Simulation summary

| Compound | Case | Theory | Result |
|---|---|---|---|
| first transition state in the aqueous oxidation of the Si-H bond of Si(SiH3)(OH)2-H (a cluster model of silicon) by peracetic acid with HF | 3 further explicit waters, etchant at 1 mol/L, its parts already together, multistep oxidation; at this point: Si-O forms and 3 H transfers | ωB97M-V/SMD//B3LYP-D4 | Wiberg bond index of the Si–H bond to the leaving group 0.87; IAO atomic charge at the Si centre 1.19 e; IAO-derived partial atomic charge on the H being displaced -0.20 e; forming-bond Si–O Wiberg index 0.40 |
| fourth transition state in the aqueous cleavage of the Si-H bond of SiF3-H by HF2⁻ with NH4⁺ | 3 further explicit waters, etchant at 1 mol/L, its parts already together, associative path; at this point: Si-F forms and H transfer | ωB97M-V/SMD//B3LYP-D4 | Wiberg bond index of the Si–H bond to the leaving group 0.81; IAO atomic charge at the Si centre 1.78 e; IAO-derived partial atomic charge on the H being displaced -0.28 e; forming-bond Si–F Wiberg index 0.15 |